1. zincblende GeSi, lithium incorporated on the silicon sublattice: hybrid DFT (HSE06) shortest Li–Ge bond length, q = -2 2.32 Å, lithium displacement from the lattice site in the -2 charge state 0.24 Å, shortest Li–Ge bond length, q = -3 2.26 Å, lithium displacement from the lattice site in the -3 charge state 0.25 Å